a free-standing (110)-cut membrane of rutile-structured GeO$_2$ (P42/mnm) comprising 8 cationic layers (bare) was studied in r2SCAN+rVV10 (remark: not checked against measurements; the k-mesh can miss a band edge), where its EA (bulk band edge, mean of both faces) equals 6.01 eV. a slab model of the orthorhombic Pca21 ZrO$_2$ (011) surface (free-standing, 4 cation layers) (polar axis c, with 3 H2O taken up on each face and 1 × (H⁺ taken off on the positive face and H⁺ added on the negative face) per 38 Å² cell) was studied in r2SCAN+rVV10 (remark: not checked against measurements; some molecules are loosely bound and turn easily; sensitive to the arrangement of H; the k-mesh can miss a band edge), where its bulk-based EA of the positively polarized surface equals 1.79 eV. Within r2SCAN+rVV10, a slab model of the orthorhombic Pca21 Hf$_{0.5}$Zr$_{0.5}$O$_2$ (101) surface (free-standing, 8 cation layers) (polar axis c, Hf and Zr in alternate planes, with 3 NH3 taken up on each face per 37 Å² cell) (remark: not checked against measurements; it may have no barrier to the lower form; some molecules are loosely bound and turn easily; sensitive to the arrangement of H; only metastable; the k-mesh can miss a band edge) is found to have a bulk-based EA of the positively polarized surface of -0.12 eV and an electron affinity χ of the negatively poled surface, referenced to the bulk conduction band minimum of 0.97 eV. Within one-shot HSE06 on r2SCAN+rVV10 orbitals and geometries, a suspended 6-cation-layer-thick TiO$_2$ membrane cut parallel to the (101) plane of anatase (I41/amd) (2×1 cell, bare, doped with 2 Al for Ti and 1 O vacancy per 39 Å² cell, dopants in the second cation layer) (remark: not checked against measurements; one-shot gaps come out too wide in this compound; the k-mesh can miss a band edge) is found to have an electron affinity (E$_{vac}$ − E$_C$), near-dopant face of 4.31 eV, an electron affinity (E$_{vac}$ − E$_C$), far face of 4.18 eV and a calculated band gap (counting any surface states) of 4.20 eV.